| crystal | space group | system | functional | remark | ⁶⁹Ga principal hyperfine coupling constant (smallest in magnitude) [MHz] | middle principal value of A(⁶⁹Ga) by magnitude [MHz] | gallium-69 hyperfine parameter along the principal axis of strongest coupling [MHz] |
|---|---|---|---|---|---|---|---|
| wurtzite GaN | P63mc | Sc on Ga's site next to interstitial N, charge 0, spin 1/2, about C1 symmetry, nucleus: Ga with 4 N at 1.84 to 1.93 Å, 1.84 Å from the atom with the most spin | HSE06 | the isotropic part lacks core polarization | -65.9 | -70.2 | -71.5 |